| crystal | space group | theory | result |
|---|---|---|---|
| Rb₂Mg₃F₈ | C2/m | r²SCAN | field gradient Vzz (Rb) -8.59 ×10²¹ V/m²; field gradient's asymmetry (Rb) 0.35; quadrupole coupling size (Rb) 27.7 MHz; highest NQR line (Rb) 14.1 MHz |
| BaCrF5 | P212121 | r²SCAN+U | field gradient Vzz (Ba) -3.64 ×10²¹ V/m²; field gradient's asymmetry (Ba) 0.49; quadrupole coupling size (Ba) 20.7 MHz; highest NQR line (Ba) 10.8 MHz; field gradient Vzz (Cr) -2.49 ×10²¹ V/m²; field gradient's asymmetry (Cr) 0.13 |
| ScMg2Al | Cmcm | r²SCAN | field gradient Vzz (Sc) -1.29 ×10²¹ V/m²; field gradient's asymmetry (Sc) 0.47; quadrupole coupling size (Sc) 6.85 MHz; highest NQR line (Sc) 1.44 MHz; field gradient Vzz (Mg) 0.81 ×10²¹ V/m²; field gradient's asymmetry (Mg) 0.48 |
| Sr₄NiSb₃O₁₂ | Im-3m | r²SCAN+U | field gradient Vzz (Sr) -2.73 ×10²¹ V/m²; field gradient's asymmetry (Sr) 0.00; quadrupole coupling size (Sr) 20.1 MHz; highest NQR line (Sr) 3.35 MHz; field gradient Vzz (Ni) 0.00 ×10²¹ V/m²; field gradient Vzz (Sb) -17.7 ×10²¹ V/m² |